DFT results

Q: What does PBEsol ΔSCF on r2SCAN+rVV10 geometries give for a surface Al atom (bonded to 5 O; 2.4 Å below the adsorbate-free surface's top heavy atom) beside reacted AlMe3 (split into C2H6Al (on Al and O) and CH3 (on Al)) on clean a-Al2O3 slab (adsorbed at a surface density of 0.90 × 10¹⁴ per cm²) (remark: its lab check passed, but had no case like this; one small patch, and a learned potential made the glass; other products may be lower)?
A: The core-level Al 2p3/2 binding-energy shift (relative to the substrate's own line) is 0.00 eV.